DFT results

We ran SevenNet-l3i5 (machine-learned potential) on ScAlSi2 in P-3m1, no. 164 and found that its volume is 18.3 Å³/atom.
We ran PET-OMat-S (machine-learned potential) on Fe3Ni4Si in I4/mmm, no. 139 and found that its volume is 11.1 Å³/atom.
When Ta3W2Mo in Cmmm, no. 65 (-1% (100) biaxial strain) is calculated with DFT-PBEsol, the volume is 16.3 Å³/atom.
We ran HSE06+D3 on ordered Ga0.5Al0.5Se in P-6m2, no. 187 (-1% (0001) biaxial strain) and found that its volume is 24.9 Å³/atom.
We ran DFT (LDA) on CaSn2Cd3O6 in P4mm, no. 99 and found that its volume is 17.5 Å³/atom.
We ran revTPSS on Ga2BN3 in Imm2, no. 44 (at a pressure of 5 GPa) and found that its volume is 9.2 Å³/atom.
We ran DFT (LDA) on HfVBr6 in P-31m, no. 162 (magnetic configuration: parallel) and found that its volume is 26.5 Å³/atom.
When Y4HfZr3O14 in R-3m, no. 166 (-3% (0001) biaxial strain) is calculated with PET-OMat-S (machine-learned potential), the volume is 12.8 Å³/atom.